Computed values

formula	symmetry	case	functional	remark	result
Ba2OsH6	Fm-3m, #225	-	PET-OMat-S+D3(BJ) (machine-learned potential)	-	volume 14.3 Å³/atom
Ta4ZrNbW2Co4	Amm2	-0.75% biaxial strain in the (001) plane	r2SCAN	-	density of states within about 0.4 eV of the Fermi level 0.881 states/eV per atom; energy relative to the unstrained cell 1.529 meV/atom; mean in-plane stress, positive in tension -2.206 GPa
PbWF6	Fm-3m	-	PET-MAD-S 1.6 (machine-learned potential)	-	lowest optical phonon at the zone centre (negative if imaginary) 37.53 cm⁻¹
ordered BaZn0.5Cd1.5AlSi	C2, #5	-	r2SCAN	-	density 5.475 g/cm³; mean distance to the nearest neighbour 2.807 Å; lattice constant a 6.529 Å; lattice constant b 11.23 Å; lattice constant c 6.516 Å; β of the conventional cell 90.05 °
Sn3SSe5	P3m1, #156	-	optB88-vdW	-	electron effective mass 0.30 m_e
ordered RuSi0.5Ge1.5	P3m1, #156	-	HSE06	doubtful: it includes the strain energy of another functional's geometry	formation energy 0.10 eV/atom
NbRu2Al	Fm-3m	+0.5% biaxial strain in the (001) plane	r2SCAN	-	density of states within about 0.2 eV of the Fermi level 0.044 states/eV per atom; energy relative to the unstrained cell 1.098 meV/atom; mean in-plane stress, positive in tension 2.408 GPa
beta-GaS	-	-1.5% axial strain in the [0001] direction	r²SCAN+D3(BJ)	-	mean transverse strain 0.117 %